Calculated properties

HfGeO$_4$ in Cmmm; DFT-PBEsol; reciprocal of the direction-averaged inverse hole effective mass 1.682 m₀; shear modulus (VRH average) 110.8 GPa; aggregate Young's modulus Y (VRH) 284.6 GPa; polycrystalline Poisson's ratio ν (Hill average) 0.284; speed of sound (longitudinal, polycrystalline) 6.812 km s⁻¹
SrPbAsBr in Pmm2; PBE+D3(BJ); reciprocal of the direction-averaged inverse hole effective mass 0.843 m₀
Ga$_4$TeSe$_3$ in P3m1, +1.5% [1-100]/[0001] shear strain; DFT (LDA) (remark: doubtful: the gap is so narrow that the bands may be inverted); reciprocal of the direction-averaged inverse hole effective mass 0.098 m₀
cotunnite (PbCl2) in Pnma, +2.4% biaxial strain in the (010) plane; rSCAN; reciprocal of the direction-averaged inverse hole effective mass 4.418 m₀
Ga$_3$B$_2$N$_5$ in I-4m2; DFT (LDA); reciprocal of the direction-averaged inverse hole effective mass 0.517 m₀
SiSSe in P3m1; LDA (VWN); reciprocal of the direction-averaged inverse hole effective mass 0.519 m₀
La$_3$ScO$_6$ in Cm; DFT-PBE (remark: doubtful); reciprocal of the direction-averaged inverse hole effective mass 2.041 m₀
AuSi$_2$N$_3$ in Cmc2$_1$, ε$_{biax}$ = -1.2% in the (100) plane; DFT-r2SCAN (remark: doubtful); reciprocal of the direction-averaged inverse hole effective mass 1.762 m₀
Ga$_3$AlO$_6$ in Cm, [001] axis strained uniaxially by +3%; DFT-PBE (remark: doubtful); reciprocal of the direction-averaged inverse hole effective mass 3.763 m₀
ZrGe2O6 in C222; DFT-r2SCAN (remark: doubtful); reciprocal of the direction-averaged inverse hole effective mass 3.536 m₀
CsFeS$_2$ in Immm; DFT-PBE (remark: doubtful: it relaxed to a cell whose proportions differ from the given one's by over 8%); reciprocal of the direction-averaged inverse hole effective mass 1.890 m₀; max. atomic spin moment m$_s$ 2.687 μB
BaTiO$_3$ in I4/m; DFT-r2SCAN; reciprocal of the direction-averaged inverse hole effective mass 2.243 m₀
SnHfO3 in R-3, -4.5% biaxial strain in the (0001) plane; DFT (LDA); reciprocal of the direction-averaged inverse hole effective mass 0.442 m₀; strain energy 47.65 meV/atom; mean in-plane stress σ$_∥$ (positive = tensile) -10.75 GPa
MgCdZn$_2$O$_4$ in Amm2, [010] axis strained uniaxially by +0.8%; DFT-r2SCAN; reciprocal of the direction-averaged inverse hole effective mass 0.671 m₀
SnO in Pmn2$_1$, ε$_{biax}$ = -3% in the (010) plane; LDA (VWN) (remark: doubtful); reciprocal of the direction-averaged inverse hole effective mass 0.813 m₀
GaAl$_3$AsSb$_3$ in Cm, +2% (100) biaxial strain, out-of-plane dimension fixed; GLLB-SC; reciprocal of the direction-averaged inverse hole effective mass 0.153 m₀
ScGaN$_2$ in P3m1; PBEsol+SOC; reciprocal of the direction-averaged inverse hole effective mass 2.646 m₀
Rb$_2$ScAgBr$_6$ in Fm-3m, ε$_{biax}$ = +4.5% in the (111) plane; DFT-PBE; reciprocal of the direction-averaged inverse hole effective mass 0.770 m₀; strain energy 12.07 meV/atom; mean in-plane stress σ$_∥$ (positive = tensile) 1.205 GPa
Ga$_5$AlP$_4$As$_2$ in Cm; DFT-r2SCAN; reciprocal of the direction-averaged inverse hole effective mass 0.220 m₀
GaB$_4$N$_5$ in R3m; GFN1-xTB (tight binding); reciprocal of the direction-averaged inverse hole effective mass 2.777 m₀; shear modulus (VRH average) 216.7 GPa; aggregate Young's modulus Y (VRH) 520.9 GPa; c$_{11}$ 616.6 GPa; c$_{12}$ 134.9 GPa
ScBiO$_3$ in R3c; mBJ (remark: doubtful); reciprocal of the direction-averaged inverse hole effective mass 3.958 m₀
WMoS$_3$Se in Cm, ε$_{biax}$ = +1.5% in the (100) plane; GFN1-xTB (tight binding) (remark: doubtful: it relaxed to a cell whose proportions differ from the given one's by over 8%); reciprocal of the direction-averaged inverse hole effective mass 0.782 m₀; strain energy 4.909 meV/atom; mean in-plane stress σ$_∥$ (positive = tensile) 2.906 GPa
Sr2HfZrO6 in P4/mbm, -1.2% biaxial strain in the (001) plane; DFT-PBE (remark: doubtful); reciprocal of the direction-averaged inverse hole effective mass 2.381 m₀
Sn$_2$BiTaO$_6$ in Amm2; DFT-PBEsol; reciprocal of the direction-averaged inverse hole effective mass 0.662 m₀
rutile TiO$_2$, [001] axis strained uniaxially by -1.6%; DFT-r2SCAN; reciprocal of the direction-averaged inverse hole effective mass 3.511 m₀; strain energy 3.500 meV/atom; uniaxial stress (tension positive) -6.808 GPa; vs lab value: unstrained TiO2 (anatase, I41/amd): hole mass = 0.8 m_e (298 K)
PbSi$_4$C$_5$ in R3m, ε$_{biax}$ = -2.4% in the (0001) plane; DFT-PBE (remark: doubtful: the gap is so narrow that the bands may be inverted); reciprocal of the direction-averaged inverse hole effective mass 0.592 m₀
marcasite-type RuAs$_2$, [010] axis strained uniaxially by -1.5%; PBE+SOC; reciprocal of the direction-averaged inverse hole effective mass 0.183 m₀; strain energy 4.104 meV/atom; uniaxial stress (tension positive) -5.150 GPa
Pb$_2$ZrHfO$_6$ in R3m, [0001] axis strained uniaxially by -0.8%; DFT-r2SCAN; reciprocal of the direction-averaged inverse hole effective mass 0.826 m₀; strain energy 0.545 meV/atom; uniaxial stress (tension positive) -1.305 GPa
SiGe$_5$N$_8$ in Pm, +0.75% [010]/[001] shear strain; vdW-DF-cx (remark: doubtful); reciprocal of the direction-averaged inverse hole effective mass 8.359 m₀
Ga$_5$P$_2$As$_2$Sb in Cm; GLLB-SC (remark: doubtful); reciprocal of the direction-averaged inverse hole effective mass 0.150 m₀
InAl$_3$N$_4$ in Cm; PBE+D3(BJ) (remark: doubtful); reciprocal of the direction-averaged inverse hole effective mass 0.823 m₀
Ga$_5$AlN$_6$ in R3, ε$_{biax}$ = -0.8% in the (0001) plane; DFT (LDA); reciprocal of the direction-averaged inverse hole effective mass 0.520 m₀